{"formula": "Cu4YMg", "sg": "No. 216", "xc": "HISS", "calculated bandgap energy [eV]": 0.00}
{"formula": "Fe2Pb2OS2F2", "sg": "No. 139", "xc": "HISS", "remark": "doubtful", "calculated bandgap energy [eV]": 2.48}
{"formula": "InPS2Se2", "sg": "No. 1", "xc": "hybrid DFT (HSE06)", "calculated bandgap energy [eV]": 3.09}
{"formula": "CoIr3Sb4Te4", "sg": "R3", "xc": "DFT (r2SCAN)", "calculated bandgap energy [eV]": 0.78}